First-principles data

compound  symmetry  case  method  remark  [ρ(B) − ρ(0)]/ρ(0) (orbital, B ⊥ J, mean of three axes, Bλ = 100 T nm) [%]  [ρ(B) − ρ(0)]/ρ(0) (orbital, B ⊥ J, mean of three axes, Bλ = 1000 T nm) [%]  relative resistivity change from orbital motion in a longitudinal magnetic field, averaged over three axes at Bℓ = 100 T nm [%]  relative resistivity change from orbital motion in a longitudinal magnetic field, averaged over three axes at Bℓ = 1000 T nm [%]
AsPd2  Cmc2_1  r2SCAN structure, axes a < c < b  r²SCAN + Boltzmann transport with a constant mean free path  not checked against measurements  2.4  79  1.1  21
L12 LuPd3  -  r2SCAN structure  r²SCAN + Boltzmann transport with a constant mean free path  not checked against measurements  0.85  24  0.32  10
B4FeSc  Pbam  r2SCAN structure, axes c < a < b  HSE06 + Boltzmann transport with a constant mean free path  not checked against measurements  0.96  50  0.10  2.1
Hg2Pt  P4/mmm  r2SCAN structure  LAK + Boltzmann transport with a constant mean free path  not checked against measurements; the lattice has imaginary phonons at 295 K in one or more functionals  0.49  17  0.23  8.6
AuInLa  P-62m  r2SCAN structure  LAK + Boltzmann transport with a constant mean free path  not checked against measurements  0.60  27  0.20  7.9
SrHgSn  P63mc  r2SCAN structure  LAK + Boltzmann transport with a constant mean free path  not checked against measurements; its Fermi surface is small, so slight doping could change this greatly  8.0  210  2.6  24